DFT results

hafnium(III) nitride [Fm-3m], iron diffusion via vacancies, on N's site, paired with a vacancy of N by r2SCAN (remark: not checked against measurements; activation energies built on it missed their lab check) -> migration barrier (in all three dimensions) 2.73 eV, top of the highest hop in which the guest moves (above the lowest guest-vacancy pair) 2.58 eV
TaC [Fm-3m], Ga migration by the interstitial mechanism by optB86b-vdW on r²SCAN geometries (remark: not checked against measurements) -> migration barrier (in all three dimensions) 2.69 eV, solution energy at the highest saddle (against bulk Ga) 11.44 eV, energy of the true interstitial above the lowest form, where it takes a host atom's site 0.50 eV, migration barrier as a true interstitial, never resting on a host atom's site 2.20 eV
rutile GeO2 [P42/mnm], V migration by the interstitial mechanism, path: the lowest for long-range travel along one line, charge +3 by HSE06 (remark: not checked against measurements) -> migration barrier 0.81 eV, migration volume (positive if pressure raises the barrier) 1.4 Å³
ditantalum carbide [P-3m1], interstitial ruthenium diffusion by HSE06 on r²SCAN geometries (remark: not checked against measurements; a hybrid on so coarse a k-mesh is unreliable in a metal) -> migration barrier (within the (001) plane) 3.00 eV
diffusion of the pair of substitutional P and a vacancy on Si sites along the coincidence interface of tetragonal MoSi2(110) with Si-terminated 3C-SiC(111), matched at 4:9 surface cells, rotated by 0.1°, SiC strained by -2% and -2.3% by PBEsol (remark: the same calculation in r2SCAN missed its lab check; an idealized interface) -> migration barrier (along [-111]) 1.51 eV, migration barrier (in the plane, perpendicular to [-111]) 1.51 eV, migration barrier in the easiest direction minus the bulk's 0.69 eV, migration barrier in the easiest direction minus the bulk's, plus the segregation energy 0.02 eV
diffusion of the pair of substitutional Si and a vacancy on Al sites along the coincidence interface of Al3Sc(111) with Ta-terminated WC-type TaN(0001), matched at 1:4 surface cells, rotated by 0°, TaN strained by -1.6% and -1.6% by PBEsol (remark: the same calculation in r2SCAN missed its lab check; an idealized interface) -> migration barrier (along [10-1]) 1.32 eV, migration barrier (along [-12-1]) 1.32 eV, migration barrier in the easiest direction minus the bulk's 0.26 eV, migration barrier in the easiest direction minus the bulk's, plus the segregation energy 0.24 eV
Al₃Ni₂ [P-3m1], yttrium diffusion via vacancies, on Al's site, paired with a vacancy of Al by PBEsol on r²SCAN geometries (remark: not checked against measurements; activation energies built on it missed their lab check) -> migration barrier (within the (001) plane) 2.50 eV, upper bound on the migration barrier (in all three dimensions) 2.85 eV, top of the highest hop in which the guest moves (above the lowest guest-vacancy pair) 2.50 eV
diffusion of the interstitial Al along the (11-22) twin boundary in WC-type TaN by r2SCAN (remark: not checked against measurements; some host atoms leave their sites in the lowest form) -> migration barrier (along [1-100]) 2.65 eV, migration barrier (along [11-2-3]) 0.81 eV, migration barrier in the easiest direction minus the bulk's -1.92 eV, migration barrier in the easiest direction minus the bulk's, plus the segregation energy -11.36 eV